DFT results

HSE06 run on Ga adatom on a freestanding GaSe monolayer (remark: such values missed their lab check) finished: donor level (+/0) above Ev = 2.21 eV, donor level (+/0) below Ec = 0.64 eV, ε(+1/0) vs. vacuum = -4.10 eV, acceptor level (0/−) above Ev = 2.27 eV, acceptor level (0/−) below Ec = 0.58 eV, ε(0/-1) vs. vacuum = -4.04 eV
G0W0 from r²SCAN + r²SCAN+rVV10 relaxation energies run on GeAsSe [Pnna], P_Se center (remark: not converged with the cell's size; not checked against measurements) finished: donor level (+/0) above Ev = 0.76 eV, acceptor level (0/−) above Ev = 1.19 eV
HSE06 run on hexagonal gallium(III) nitride, V_N-V_Ga pair, μ_tot(q = +2) = 2 μB, μ_tot(q = +1) = 1 μB finished: double donor level (2+/+) above Ev = 0.80 eV, double donor level (2+/+) below Ec = 2.42 eV
G0W0 from r²SCAN + r²SCAN relaxation energies run on wurtzite BeO [P63mc], Co on Be's site (remark: less sure for a partly filled d or f shell; an unsure finite-size correction; the host's gap may be too narrow; not converged with the cell's size; not checked against measurements) finished: triple acceptor level (2−/3−) above Ev = 9.91 eV
rev-vdW-DF2 run on oxygen substituting for sulfur in a free-standing black-phosphorus-like puckered GeS monolayer (remark: such values missed their lab check) finished: acceptor level (0/−) above Ev = 2.05 eV, acceptor level (0/−) below Ec = -0.39 eV, ε(0/-1) vs. vacuum = -3.11 eV
HSE06 run on CuAu-ordered Ga0.5Al0.5As [P-4m2], Ti_i center, chemically ordered alloy (remark: a lower state may be missing; less sure for a partly filled d or f shell; this method missed its lab check) finished: double donor level (2+/+) above Ev = 0.67 eV, double donor level (2+/+) below Ec = 1.17 eV
rev-vdW-DF2 run on O adatom on freestanding monolayer buckled arsenene (remark: an unsure charge correction; such values missed their lab check) finished: transition level (0/2−) above Ev = 2.29 eV, transition level (0/2−) below Ec = -0.72 eV, ε(0/-2) vs. vacuum = -3.21 eV
r²SCAN+rVV10 with HSE06 band edges run on α-GeSe [Pnma], As on Ge's site (remark: this method missed its lab check) finished: transition level (+/−) above Ev = 0.94 eV, transition level (+/−) below Ec = 0.42 eV
dielectric-dependent range-separated hybrid r²SCAN run on In_Ga defect in a free-standing GaS monolayer (remark: the defect holds the carrier little better than the perfect sheet does; such values missed their lab check) finished: double donor level (2+/+) above Ev = -0.38 eV, double donor level (2+/+) below Ec = 4.68 eV, ε(+2/+1) vs. vacuum = -7.72 eV, donor level (+/0) above Ev = 0.23 eV, donor level (+/0) below Ec = 4.06 eV, ε(+1/0) vs. vacuum = -7.11 eV
r²SCAN run on isolated Mg atom dissolved in bond-switching-generated amorphous SiO2 of standard density, mean over the most stable site of each cell (remark: not checked against measurements; the glass is a bond-switching model) finished: transition level (2+/0) above Ev = 3.52 eV
HSE06 run on Au on Pd's site in free-standing monolayer PdS2 (pentagonal) (remark: such values missed their lab check) finished: donor level (+/0) above Ev = 0.82 eV, donor level (+/0) below Ec = 1.37 eV, ε(+1/0) vs. vacuum = -5.38 eV, acceptor level (0/−) above Ev = 2.22 eV, acceptor level (0/−) below Ec = -0.03 eV, ε(0/-1) vs. vacuum = -3.99 eV
r²SCAN with HSE06 band edges run on wurtzite AlN [P63mc], interstitial Si (remark: a lower state may be missing; an unsure finite-size correction; the host's gap may be too narrow) finished: transition level (2+/0) above Ev = 3.81 eV, transition level (2+/0) below Ec = 1.78 eV